Calculations on Ba2F2OSe2V2 (No. 139) (uniaxial strain ∥ [100]: -1.5%) with PBEsol (remark: not the ground state; doubtful) yield an electronic density of states near the Fermi level (within about 0.2 eV) of 0.387 states/eV per atom, a spin polarization near EF of -14.66 %, a largest local spin magnetic moment μ_spin of 1.573 Bohr magnetons, an elastic strain energy of -23.00 meV atom⁻¹ and a stress along the uniaxial loading direction (positive for tension) of -3.189 GPa.